Computed values

GGA-PBEsol run on Pd6SnSb (P4/mmm) finished: net moment = 0.00 μB per atom
r2SCAN meta-GGA run on CrMnPt6 (P4/mmm, #123) (remark: the magnetic order is undecided) finished: net moment = 0.00 μB per atom
r2SCAN+rVV10 run on LiSn3Te4 (I4/mmm, #139) finished: net moment = 0.00 μB per atom
r2SCANh run on B20 FeSi finished: net moment = 0.00 μB per atom [experiment: FeSi (phase not stated): saturation moment per atom = 0.1 μB (5 K, disordered alloy, per Fe atom, magnetisation measurements)]